low-cristobalite SiO2 (101) facet terminated by single silanols at 4.9/nm², C atom (in C5H9N2, which has no bond to the surface; bonded to 3 H and N; one of 2 alike) of reacted 1,3-dimethylimidazol-2-ylidene (turned into C5H9N2 (with H from the slab, with no bond to the surface)), coverage 0.61 per nm² | r2SCAN ΔSCF on r2SCAN+rVV10 geometries (remark: its lab check passed, but had no case like this; other products may be lower) | C 1s binding energy (referenced to the vacuum level of the adsorbate-free surface, calibrated to one measured line): 292.46 eV
bare monoclinic HfO2(-111), C atom (bonded to 3 H and O) of intact adsorbed MeOH, coverage 0.76 per nm² | HSE06 ΔSCF on r2SCAN+rVV10 geometries (remark: its lab check passed, but had no case like this) | C 1s binding energy (referenced to the vacuum level of the adsorbate-free surface, calibrated to one measured line): 291.87 eV
Ru(0001), with a quarter layer of O in hcp hollows (2×2), C atom (bonded to 3 H and C; C-C 1.53 Å) of intact adsorbed SiMe3(NEt2), coverage 0.99 per nm² | PBEsol ΔSCF on r2SCAN+rVV10 geometries (remark: its lab check passed, but had no case like this) | BE(C 1s) relative to the Fermi edge with single-line experimental calibration: 284.16 eV
α-Al2O3 (0001) (hydroxylated, bridging OH: 15.3 nm⁻²), C atom (bonded to 3 H and Al; one of 2 alike) of intact adsorbed AlMe2(OiPr), coverage 0.73 per nm² | PBEsol ΔSCF on r2SCAN+rVV10 geometries (remark: its lab check passed, but had no case like this) | C 1s binding energy (referenced to the vacuum level of the adsorbate-free surface, calibrated to one measured line): 287.54 eV
Mo(110) (clean surface), C atom (in C2H4; bonded to 2 H and C, and to 3 Mo of the surface) of the adsorbed product of the step Et* → CH2=CH2* + H* (earlier: Et is adsorbed alone), coverage 0.89 per nm² | RPBE ΔSCF on r2SCAN+rVV10 geometries (remark: the product may have lower forms) | BE(C 1s) relative to the Fermi edge with single-line experimental calibration: 284.40 eV
H-terminated Si(100)-(2×1) (one H per dimer atom), C atom (in C2H6In; bonded to 3 H and In; one of 2 alike) of the adsorbed product of the step Si-H* + InMe3 → Si-InMe2* + CH4, coverage 0.85 per nm² | r2SCAN ΔSCF on r2SCAN+rVV10 geometries (remark: its lab check passed, but had no case like this; the product may have lower forms) | C 1s binding energy (referenced to the vacuum level of the adsorbate-free surface, calibrated to one measured line): 288.42 eV